Simulation summary

compound	symmetry	case	theory	remark	electron band mass [m_0]
trigonal BaSr₂Ti₃O₉	P3̄m1	-	DFT (PBE)	-	0.59
PbSeO3	P21/m	sheet, 1 layer	PBE+rVV10L	-	0.95
alpha-GeS	-	free-standing 2D crystal, 3-layer	DFT-LDA	doubtful	0.49
orthorhombic MgCd₂ZnS₂O₂	Amm2	-	DFT (PBE)	-	0.17
monoclinic ordered Sn₀.₅Si₀.₅O₂	P2₁/c	-	SCAN	-	0.31
tetragonal BaPbSr₂Sn₄O₁₂	I4/mmm	-	DFT (PBE)	-	0.18
monoclinic In₂Al₈P₅As₅	Cm	-	DFT (PBE)	-	0.35
monoclinic HfSnGe₂Si₂N₈	Pm	-	GLLB-SC	-	0.33